Simulation summary

We ran SevenNet-0 (machine-learned potential) on MoSn3S5Se3 in Cm and found that its G_H is 14.12 GPa, its VRH-averaged elastic modulus E is 36.15 GPa, its polycrystalline Poisson's ratio ν (Hill average) is 0.280, its longitudinal wave velocity of the polycrystalline aggregate is 3.141 km/s, its aggregate shear-wave velocity V_S is 1.736 km/s and its Debye temperature (elastic) is 196.7 K.